Calculated properties

- an O vacancy with added H near the interface of orthorhombic Hf0.5Zr0.5O2(100) on amorphous Al2O3, 0.7 Å into the amorphous Al2O3 from interface 1: HSE06 (remark: one site in one model; the passivant doesn't stay bonded at the defect; its depth differs with its charge; this method missed its lab check) thermodynamic transition level (+3/+1) with respect to the valence band maximum of orthorhombic Hf0.5Zr0.5O2 2.83 eV
- interstitial O near the interface of orthorhombic Hf0.5Zr0.5O2(100) on amorphous SiO2, 0.8 Å into the amorphous SiO2 from interface 2, bonded to 1 O + 1 Si at charge +2, bonded to 1 Hf + 2 Si at charge -2: r²SCAN (remark: one site in one model; not converged with the cell's size; the same calculation in HSE06 missed its lab check) thermodynamic transition level (0/-2) with respect to the valence band maximum of orthorhombic Hf0.5Zr0.5O2 1.99 eV